formula & space group & case & method & remark & result \\
\hline
V-Ru-Ga compound V$_{2}$Ru$_{2}$Ga & Cmcm & (110) facet, 5.9 Å film & DFT-LDA & - & work function 3.8 eV \\
MoSi2-type Cr$_{2}$Al & - & - & optB88-vdW & - & electronic density of states near the Fermi level (within about 0.4 eV) 0.776 states/eV per atom \\
2H-tantalum disulphide & - & $\mathrm{Sn_{S}}$, 1 in 16 & TM & doubtful: the average over energy may be far from the value at the Fermi level itself, and can even change the other way & electronic density of states near the Fermi level (within about 0.4 eV) 0.483 states/eV per atom \\
Nb-Fe-Ni-Ga compound NbFeNiGa & I$\bar{4}$m2 & (100) facet, 7.7 Å film & r2SCAN+rVV10 & - & surface energy 2.8 J/m² \\
Rh-Zn compound RhZn$_{7}$ & Fm$\bar{3}$m & $\mathrm{Pt_{Rh}}$, 1 in 4 & DFT-LDA & - & energy of substitution 0.0 eV \\
Y-Sc-Rh-Pt compound YScRhPt & P4mm & (110) facet, 11.7 Å film & GGA-PBEsol & doubtful & electronic density of states near the Fermi level (within about 0.2 eV) 0.532 states/eV per atom \\
Cd3Hg2S4Se & I-4m2 & (100) surface, 6.3 Å film & GGA-PBEsol & - & electron affinity 4.4 eV \\
ZrNi5B2 & Immm & (100) surface, 8.4 Å film & GGA-PBEsol & - & electronic density of states near the Fermi level (within about 0.2 eV) 0.528 states/eV per atom \\
Ba-Rh-Sn compound BaRh$_{2}$Sn & P6$_{3}$/mmc & - & r²SCAN & - & calculated VBM–CBM gap 0.0 eV \\
BaSrPt2Al12 & I4/mmm & - & r²SCAN & - & electronic density of states near the Fermi level (within about 0.4 eV) 0.258 states/eV per atom; excess enthalpy over a mechanical mixture of P4/mmm BaPtAl$_{6}$ and P4/mmm SrPtAl$_{6}$ 0.960 meV per atom \\
Co2AlSi & Fm-3m & (110) surface, 7.9 Å film & PET-OMat-S (machine-learned potential) & - & surface energy 1.4 J/m² \\
Ni$_{6}$SiSb & P4/mmm & $\mathrm{Bi_{Si}}$, 1 in 4 & r2SCAN+SOC & - & electronic density of states near the Fermi level (within about 0.4 eV) 0.671 states/eV per atom \\
Al$_{7}$P$_{5}$As$_{2}$ & R3m & $\mathrm{O_{i}}^{0}$, 56-atom cell & DD-r2SCANH & - & calculated largest spacing between adjacent energy levels near the Fermi level 2.132 eV; calculated E$_{gap}$ (HOMO-LUMO) 2.132 eV \\
gamma′-TaCo$_{3}$ & - & $\mathrm{Al_{Co}}$, 1 in 24 & GGA-PBEsol & - & electronic density of states near the Fermi level (within about 0.4 eV) 0.994 states/eV per atom \\
ilmenite cadmium metastannate & - & vanadium-for-tin substitution, 1 in 8 & HSE & - & calculated E$_{gap}$ (HOMO-LUMO) 1.808 eV; M$_{tot}$ per cell 1 μB; maximum spin magnetic moment on a single atom 0.858 μB \\
Sc5GeSe5 & C2/m & (100) surface, 11.4 Å film & r2SCAN+SOC & - & work function 3.8 eV \\
Mn2NiPd9Ga2 & Cmmm & middle pair & GGA-PBEsol & doubtful & M$_{tot}$ per cell 16.85 μB; E(pair) − E(isolated defects) -0.095 eV \\
Ga6AlPAs6 & R3m & - & r²SCAN & - & a-axis lattice constant 3.987 Å; c 68.36 Å \\
Ce-Ir-Sn compound CeIr$_{2}$Sn$_{2}$ & P4/nmm & (100) facet, 4.4 Å film & GGA-PBEsol & - & work function 3.8 eV \\
CsVAs$_{2}$S$_{7}$ & C2 & - & r²SCAN & - & formation energy -0.6 eV per atom \\
V2AlC & R3m & (11-20) surface, 4.3 Å film & r²SCAN & - & surface energy 2.8 J/m² \\
Nb4CoAs & P4/mcc & neutral As-on-Nb antisite, 24-atom cell & r²SCAN & - & avg. 1NN radial relaxation around the defect (+ outward, − inward) 0.024 Å; largest host-atom relaxation distance 0.120 Å \\
Mg$_{4}$Ge$_{2}$SnSiN$_{8}$ & C2 & - & HSE & - & density 4.375 g/cc; mean NN distance 1.884 Å; a-axis lattice constant 6.644 Å; unit-cell parameter b 8.599 Å; c 6.660 Å; angle β between the conventional lattice vectors a and c 90.02 degrees \\
K2Cu2Si3C & I4mm & - & MS2 & doubtful: it includes the strain energy of another functional's geometry & excess enthalpy over a mechanical mixture of P4/mmm KCuC$_{2}$ and P4/mmm KCuSi$_{2}$ 144.7 meV per atom \\